{"compound": "hydroxylated wurtzite ZnO(0001) (5.6 bridging OH per nm²) with adsorbed CH4", "system": "associative (non-dissociative) adsorption at 0.92 nm⁻²", "method": "rev-vdW-DF2//r2SCAN+rVV10", "remark": "not checked against measurements; the slab has an unscreened polarization field", "adsorption energy (negative if bound) [eV]": -0.14}
{"compound": "bare InAs(110)", "system": "reaction Al(CH3)3(g) → Al(CH3)2* + CH3* (dissociative adsorption; Al(CH3)2 goes to the As atom and CH3 to the In atom) at two bonded surface atoms (bare In and bare As), 1.57 nm² supercell", "method": "RPBE//r2SCAN+rVV10", "remark": "not checked against measurements", "adsorption energy before reaction (negative if bound) [eV]": -0.07, "reaction energy (from the separated reactants to the product) [eV]": 0.17}
{"compound": "bare Pnma-NiSi(010) (shortest cell edge along b)", "system": "Al atom (in C2H6Al; bonded to H and 2 C, and to 2 Ni of the surface) of reacted AlMe3 (split into C2H6Al (on Ni and Si) and CH3 (on Si)), surface coverage 0.89 nm⁻²", "method": "r2SCAN on r2SCAN+rVV10 geometries", "remark": "the thin slab distorts; the surface is metastable, as it has a lower form; other products may be lower", "Bader charge of Al (ground state) [e]": 2.18, "Bader charge of Al (with the core hole, counting its charge) [e]": 1.65, "adsorbate's gain of Bader electrons with the core hole (which overstates the charge transfer)": 1.12}
{"compound": "Si", "system": "substitutional scandium (Sc_Si), M_tot = 0 μ_B at q = +1, M_tot = 1 μ_B at q = 0, metastable state at q = 0", "method": "HISS", "remark": "it has rearranged away from the named sites; such values missed their lab check", "relaxation energy (charge +1, from the geometry of charge 0) [eV]": 0.09, "Huang Rhys factor (charge +1, from the geometry of charge 0)": 3.5, "effective phonon energy (charge +1, along the +1/0 configuration coordinate) [meV]": 26, "relaxation energy (charge 0, from the geometry of charge +1) [eV]": 0.09, "Huang Rhys factor (charge 0, from the geometry of charge +1)": 3.6, "effective phonon energy (charge 0, along the +1/0 configuration coordinate) [meV]": 26}
{"compound": "the aqueous equilibrium [TaO(OH)3(H2O)2] + C3H7NO3 ⇌ [Ta(C3H6NO3)(OH)4] + 2 H2O", "system": "ligand, in any protonation state: L-serinate", "method": "r2SCAN-D4/SMD//B3LYP-D4 with 12 explicit outer waters", "remark": "not checked against measurements, and ωB97M-V/SMD's mean absolute error on binding constants is 1.8 log units", "log10 of the equilibrium constant at 25 °C": 1.4}
{"compound": "scission of SiHI2* into SiI2* and H* on Si-terminated MnP-type RhSi(011) (cell axes ordered b < a < c)", "method": "harmonic transition-state theory on r2SCAN+rVV10//rev-vdW-DF2", "remark": "the same calculation in rev-vdW-DF2 missed its lab check on barriers", "log10 of the forward rate constant in s⁻¹ (200 °C)": 9.5, "log10 of the forward rate constant in s⁻¹ (300 °C)": 10.2, "log10 of the forward rate constant in s⁻¹ (400 °C)": 10.7, "log10 of the backward rate constant in s⁻¹ (300 °C, per site at unit coverages)": 8.6}
{"compound": "an isolated pair of neutral Fe and Cs atoms", "system": "lowest electronic state found, head-on collision, by centre-of-mass energy", "method": "scalar-relativistic CCSD(T)", "remark": "not checked against measurements", "distance of closest approach (at 1 eV) [Å]": 2.237, "distance of closest approach (at 30 eV) [Å]": 1.385, "distance of closest approach (at 100 eV) [Å]": 1.102, "distance of closest approach (at 300 eV) [Å]": 0.868, "distance of closest approach (at 1000 eV) [Å]": 0.625, "distance of closest approach (at 3000 eV) [Å]": 0.4487}
{"compound": "orthorhombic TiSi2", "space_group": "Cmcm, no. 63", "system": "antisite disorder, direction-averaged, atomic motion neglected, long-range order 0.75, ordered limit 1, random limit 0", "method": "LDA + Kubo-Greenwood on PBEsol geometries", "remark": "not checked against measurements", "residual resistivity [μΩ cm]": 174}
{"compound": "dissociative electron capture by gaseous PO2F to give PO2⁻ and atomic fluorine", "method": "ωB97M-V//ωB97X-D3(BJ)", "remark": "not checked against measurements", "thermochemical threshold energy at 0 K [eV]": 1.72}
{"compound": "Ge(100)-(2×1), with one H on each dimer atom", "system": "etch step (*Ge)2(*GeH)GeH + H2O(g) → (*Ge)2GeH(OH) + *GeH2 (H2O breaking the Ge-Ge dimer bond), 1.28 nm² cell", "method": "transition-state theory on HSE06-D3(BJ)//r2SCAN+rVV10", "remark": "r2SCAN+rVV10 missed its lab check on barriers", "log10 of the rate of crossing the barrier in s⁻¹ (from the gas at 1 Torr, per free site, 25 °C)": -17.2, "log10 of the rate of crossing the barrier in s⁻¹ (from the gas at 1 Torr, per free site, 250 °C)": -8.4, "log10 of the rate of crossing the barrier in s⁻¹ (from the gas at 1 Torr, per free site, 600 °C)": -3.6, "log10 of the rate constant of crossing the barrier in s⁻¹ (from the adsorbed state, 25 °C)": -10.3}
{"compound": "gaseous Se(vinyl)Cl⁻", "system": "doublet, anion of: chloro(vinyl)selenium", "method": "ωB97X-D3(BJ)", "Hirshfeld charge on the Se atom [e]": -0.17, "Hirshfeld charge on the vinyl ligand [e]": -0.24, "Hirshfeld charge on the Cl atom [e]": -0.58, "Hirshfeld spin population on the Se atom": 0.66, "Hirshfeld spin population on the vinyl ligand": 0.05, "Hirshfeld spin population on the Cl atom": 0.29}
{"compound": "(0001)-oriented β-Si3N4 covered by NH2 and NH species at respective areal densities of 6.0 and 6.0 per nm²", "system": "etch step (*N)2(*NH)SiF + PF5(g) → (*N)2SiF2···*NH(PF4) (PF5 adding across the Si-N back bond (to *NH)), cell area 1.50 nm²", "method": "r2SCAN+rVV10", "remark": "other bonds change too; the saddle covers only a later part of the step; so low a frequency is only rough", "lower bound on the transition state's imaginary frequency [cm-1]": 141}